Computed values

PbMgS2 (R-3m, no. 166) by r²SCAN -> E_form -1.11 eV atom⁻¹